First-principles data

| formula | space group | system | method | surface energy [J/m2] |
|---|---|---|---|---|
| CdHg₃S₄ | I4̄2m | (102) facet | r2SCAN+rVV10 | 0.4 |